orthorhombic LaCo2SnN (Cmcm, No. 63)
functional: r²SCAN
sizes of spin moments (with spin-orbit coupling, Co): 1.11 μB

trigonal Ag6Zn3F14 (P3, No. 143)
functional: r²SCAN
shear modulus: 14.6 GPa
Young's modulus: 40.7 GPa
Poisson ratio: 0.39
density: 6.01 g/cm³
hydrostatic bulk modulus: 63.4 GPa
universal anisotropy index: 0.29

hexagonal TbIrIn (P-62m, No. 189)
functional: r²SCAN
interband ε2 (3 eV): 18
interband ε2 (5 eV): 8.6

double perovskite Sr2CoUO6
functional: HSE
computed least direct gap: 3.02 eV
computed band gap with spin-orbit coupling: 2.77 eV

orthorhombic Ca6Pt2Au (Immm, No. 71)
functional: r²SCAN
reflectance (450 nm): 71 %
reflectance (550 nm): 75 %
reflectance (633 nm): 66 %
reflectance (650 nm): 66 %

orthorhombic SrAg7Zn5 (Imm2, No. 44)
functional: r²SCAN
states at the Fermi level: 0.31 per eV per atom

tetragonal Sc4SbTe3 (I4/mmm, No. 139)
functional: r2SCAN+rVV10
absorption of a small sphere in water (400 to 700 nm): 14 μm²/μm³
absorption of a small sphere in water (700 to 1350 nm): 18 μm²/μm³

tetragonal In3Bi (I4/mmm, No. 139)
functional: r2SCAN+rVV10
unscreened plasma energy of free electrons: 8.22 eV
least unscreened plasma energy over polarisations: 7.60 eV
lowest plasmon: 11.20 eV
plasmonic quality −ε1/ε2 at 633 nm: 1.2
sunlight absorbed by an opaque piece: 18 %
daylight through a 10 nm film: 12 %

hilgardite-type Eu2B5O9Cl
functional: r2SCAN shifted to the HSE06 gap
refractive index at 589 nm (along a): 1.69
refractive index at 589 nm (along b): 1.70
refractive index at 589 nm (along c): 1.68

hexagonal Na4Co7O14 (P-6, No. 174)
functional: HSE
sizes of the largest moments within atomic spheres (Co): 1.04 μB

Ca2BiScO6 (P21/c)
functional: r²SCAN
bulk over shear modulus: 1.81
longitudinal sound speed: 6.75 km/s
transverse sound speed: 3.80 km/s
mean sound speed: 4.23 km/s
Debye temperature: 538 K
minimum lattice thermal conductivity: 1.5 W/(m K)

monoclinic Li2TlRhF6 (C2/c, No. 15)
functional: r²SCAN
electrons per atom (filled shells, F 2p): 5.6
band centre from the valence band top (filled shells, F 2p): -4.32 eV